First-principles data

We ran DD-PBE0 on HSE06 geometries on Nb on Zr's site next to interstitial O in monoclinic ZrO2 in P21/c (charge 0, spin 1/2, about C1 symmetry, nucleus: Zr with 8 O at 2.05 to 2.38 Å, 2.19 Å from the atom with the most spin) (remark: this charge is never the stable one; the isotropic part lacks core polarization) and found that its axial hyperfine parameter b of ⁹¹Zr (defined by A∥ = a + 2b) is 0.46 MHz.
We ran DD-PBE0 on HSE06 geometries on a defect pair of a substitutional fluorine impurity at the oxygen site and a missing oxygen atom in ZrSiO4 in I41/amd (charge 0, spin 1/2, about Cs symmetry, nucleus: Zr with 7 O at 2.10 to 2.29 Å, 3.01 Å from the atom with the most spin) (remark: hardly checked against measurements for such a metal; this charge is never the stable one; the orbital term is left out, and may be large; the isotropic part lacks core polarization) and found that its axial hyperfine parameter b of ⁹¹Zr (defined by A∥ = a + 2b) is -3.63 MHz.
We ran r2SCAN on HSE06 geometries on a substitutional platinum impurity at the hafnium site in HfZrO4 in Pc (polar orthorhombic phase, Hf and Zr in alternate (001) planes, charge +1, spin 1/2, about C1 symmetry, nucleus: Zr with 7 O at 2.01 to 2.38 Å, 2.38 Å from the atom with the most spin) (remark: hardly checked against measurements for such a metal; the isotropic part lacks core polarization; in a test radical the isotropic part was over 25% off the all-electron value) and found that its axial hyperfine parameter b of ⁹¹Zr (defined by A∥ = a + 2b) is 0.27 MHz.
When Ga on Si's site next to Zr on Si's site in α-quartz SiO2 in P3221 (charge 0, spin 1/2, about C1 symmetry, nucleus: Zr with 4 O at 1.90 to 2.05 Å, part of the defect, 2.05 Å from the atom with the most spin) is calculated with PBEsol on HSE06 geometries (remark: HSE06, which gave the structure, may spread the hole too far; the isotropic part lacks core polarization), the axial hyperfine parameter b of ⁹¹Zr (defined by A∥ = a + 2b) is -6.07 MHz.
When Ga on Al's site next to Zr on Al's site in alpha-Al2O3 in R-3c (charge 0, spin 1/2, about C1 symmetry, nucleus: Zr with 6 O at 2.00 to 2.19 Å, part of the defect and with the most spin) is calculated with HSE (remark: hardly checked against measurements for such a metal; this charge is never the stable one; the orbital term is left out, and may be large; the isotropic part lacks core polarization), the axial hyperfine parameter b of ⁹¹Zr (defined by A∥ = a + 2b) is 27.6 MHz.
We ran HSE on a substitutional zirconium impurity at the hafnium site in HfO2 in Pca21 (charge -1, spin 1/2, about C1 symmetry, nucleus: Zr with 7 O at 2.10 to 2.29 Å, part of the defect and with the most spin) (remark: hardly checked against measurements for such a metal; the electron may be partly the host's own; the orbital term is left out, and may be large; the isotropic part lacks core polarization) and found that its axial hyperfine parameter b of ⁹¹Zr (defined by A∥ = a + 2b) is -19.0 MHz.
We ran PBEsol on HSE06 geometries on a defect pair of a substitutional zirconium impurity at the aluminum site and a nitrogen self-interstitial in wurtzite AlN in P63mc (charge -1, spin 1/2, about C1 symmetry, nucleus: Zr with 5 N at 2.04 to 2.13 Å, part of the defect, 2.04 Å from the atom with the most spin) (remark: this charge is never the stable one; the isotropic part lacks core polarization) and found that its axial hyperfine parameter b of ⁹¹Zr (defined by A∥ = a + 2b) is 1.64 MHz.